Computed values

| Formula | Symmetry | Method | Result |
|---|---|---|---|
| AlIn3NP3 | Cm | PET-OMat-S (machine-learned potential) | highest zone-centre vibration of the computed cell 640.7 cm⁻¹; energy of mixing from In4NP3 and Al4NP3 in the Cm structure -33.19 meV/atom |
| BaGa2Se4 | Cccm | PBEsol | highest zone-centre vibration of the computed cell 283.2 cm⁻¹ |
| Fr2PI3Br2 | Cm | r2SCAN | highest zone-centre vibration of the computed cell 361.6 cm⁻¹; energy of mixing from Fr2PBr5 and Fr2PI5 in the I4mm structure 6.859 meV/atom |
| BaMgN4 | C2 | PET-OMat-S (machine-learned potential) | highest zone-centre vibration of the computed cell 1547 cm⁻¹ |
| MoI3 | C2/m | rVV10 | highest zone-centre vibration of the computed cell 227.6 cm⁻¹; largest spin moment on one atom 1.763 μB |
| MnNi2O6 | P-31m | r2SCAN+rVV10 | highest zone-centre vibration of the computed cell 651.6 cm⁻¹; largest spin moment on one atom 2.622 μB |
| GeSSe | Cmmm | rVV10 | highest zone-centre vibration of the computed cell 393.2 cm⁻¹ |
| BaSrBr2I2 | Imma | PET-OMat-S (machine-learned potential) | highest zone-centre vibration of the computed cell 137.1 cm⁻¹ |
| RaAl2Br6 | R3 | HSE06+D3(BJ) | highest zone-centre vibration of the computed cell 462.3 cm⁻¹ |
| Cs2CdZn2O4 | C2/m | r2SCAN | highest zone-centre vibration of the computed cell 471.2 cm⁻¹ |
| Cd5ZnO6 | P-4m2 | PBEsol0 | highest zone-centre vibration of the computed cell 610.8 cm⁻¹ |
| LiClF4 | I-4 | r2SCAN | highest zone-centre vibration of the computed cell 602.3 cm⁻¹ |
| LiAuS | Cmme | r2SCAN | highest zone-centre vibration of the computed cell 379.3 cm⁻¹ |
| InAlBP3 | Cm | PBEsol | highest zone-centre vibration of the computed cell 694.0 cm⁻¹ |
| Au4Pb4BiSb3 | P-43m | PET-OMAD-S (machine-learned potential) | highest zone-centre vibration of the computed cell 113.3 cm⁻¹; energy of mixing from AuPbSb and AuPbBi in the F-43m structure -1.573 meV/atom |
| InSnSb | F-43m | HSE06 | highest zone-centre vibration of the computed cell 102.7 cm⁻¹ |
| Ga2SbAs | Cm | r2SCAN | highest zone-centre vibration of the computed cell 249.9 cm⁻¹; energy of mixing from GaAs and GaSb in the P63mc structure 35.27 meV/atom |
| rutile SnO2 | - | r2SCAN+D3(BJ)-ATM | highest zone-centre vibration of the computed cell 770.1 cm⁻¹ |
| 1T-PtS2 | - | SevenNet-0+D3(BJ) (machine-learned potential) | highest zone-centre vibration of the computed cell 348.4 cm⁻¹ |
| AlGa3GeSb2Te | Cm | HSE06 | highest zone-centre vibration of the computed cell 352.3 cm⁻¹; energy of mixing from Ga4GeSb2Te and Al4GeSb2Te in the I-42m structure 1.098 meV/atom |
| Ca5MgSe6 | Cm | r2SCAN | highest zone-centre vibration of the computed cell 258.1 cm⁻¹; energy of mixing from MgSe and CaSe in the F-43m structure 13.52 meV/atom |
| HgPb3S4 | P-43m | r2SCAN | highest zone-centre vibration of the computed cell 252.3 cm⁻¹ |
| PoTeSe4 | C2 | HSE06+D3(BJ) | highest zone-centre vibration of the computed cell 217.8 cm⁻¹; energy of mixing from TeSe2 and PoSe2 in the C2 structure 5.756 meV/atom |
| zircon-type ScVO4 | I41/amd | r2SCAN | highest zone-centre vibration of the computed cell 935.7 cm⁻¹ |
| YScC | P2/m | PET-MAD-S 1.6 (machine-learned potential) | highest zone-centre vibration of the computed cell 521.1 cm⁻¹; energy of mixing from Y2C and Sc2C in the R-3m structure 14.97 meV/atom |
| SrCu2Al | C2/m | r2SCAN | highest zone-centre vibration of the computed cell 326.3 cm⁻¹ |
| scheelite-type CaMoO4 | I41/a | PBEsol | highest zone-centre vibration of the computed cell 878.8 cm⁻¹ |
| SrZnAsH | P3m1 | r2SCAN | highest zone-centre vibration of the computed cell 1239 cm⁻¹ |
| Zr2SiGeO8 | I-4m2 | PBEsol | highest zone-centre vibration of the computed cell 962.3 cm⁻¹; energy of mixing from ZrSiO4 and ZrGeO4 in the I41/amd structure 6.009 meV/atom |
| Ag4Ge2TeS5 | Cm | MACE-MPA-0 (machine-learned potential) | highest zone-centre vibration of the computed cell 362.9 cm⁻¹; energy of mixing from Ag2GeS3 and Ag2GeTe3 in the Cmc21 structure 5.704 meV/atom |
| Sr2Y2AgAuSe2Te4 | Amm2 | SevenNet-0 (machine-learned potential) | highest zone-centre vibration of the computed cell 141.5 cm⁻¹; energy of mixing from SrYAuSeTe2 and SrYAgSeTe2 in the Cmcm structure -1.878 meV/atom |
| V2Mo3 | Fmmm | MACE-MPA-0 (machine-learned potential) | highest zone-centre vibration of the computed cell 296.2 cm⁻¹ |